Formula  Space group  Method  Result
orthorhombic MnCoSi  Pnma  r²SCAN  avg. Bader charge (Mn) 0.72 e; avg. Bader charge (Co) -0.70 e; avg. Bader charge (Si) -0.02 e
GaCrCo2  P4/mmm  r²SCAN  avg. Bader charge (Co) -0.46 e; avg. Bader charge (Cr) 0.70 e; avg. Bader charge (Ga) 0.22 e
Tl4SClF  P21/m  r2SCAN+rVV10  avg. Bader charge (Tl) 0.64 e; avg. Bader charge (S) -1.02 e; avg. Bader charge (Cl) -0.74 e; avg. Bader charge (F) -0.79 e
Rb2ClF6  I4/mmm  r²SCAN  avg. Bader charge (Rb) 0.92 e; avg. Bader charge (Cl) 1.45 e; avg. Bader charge (F) -0.55 e
V5B2S  I4/mcm  r²SCAN  avg. Bader charge (V) 0.89 e; avg. Bader charge (B) -1.39 e; avg. Bader charge (S) -1.68 e
Cs2LiMn(CN)6  Fm-3m  r²SCAN  avg. Bader charge (Cs) 0.92 e; avg. Bader charge (Li) 0.92 e; avg. Bader charge (Mn) 1.43 e; avg. Bader charge (C) 0.74 e; avg. Bader charge (N) -1.44 e
In2Zn3Ba2  C2/m  r²SCAN  avg. Bader charge (Ba) 1.22 e; avg. Bader charge (Zn) -0.40 e; avg. Bader charge (In) -0.62 e
Gd3Si2O6Cl5  C2/m  r²SCAN  avg. Bader charge (Gd) 2.21 e; avg. Bader charge (Si) 3.34 e; avg. Bader charge (O) -1.60 e; avg. Bader charge (Cl) -0.74 e
ZnCdSeS  P3m1  r²SCAN  avg. Bader charge (Cd) 0.91 e; avg. Bader charge (Zn) 0.88 e; avg. Bader charge (Se) -0.84 e; avg. Bader charge (S) -0.94 e
AgRu2Ti3  P4/mmm  r²SCAN  avg. Bader charge (Ti) 1.38 e; avg. Bader charge (Ru) -1.57 e; avg. Bader charge (Ag) -1.01 e
Sr3Ga2  C2/c  r²SCAN  avg. Bader charge (Sr) 1.20 e; avg. Bader charge (Ga) -1.80 e
ReLi2NaRb2O6  C2/m  r²SCAN  avg. Bader charge (Rb) 0.85 e; avg. Bader charge (Na) 0.89 e; avg. Bader charge (Li) 0.89 e; avg. Bader charge (Re) 3.08 e; avg. Bader charge (O) -1.24 e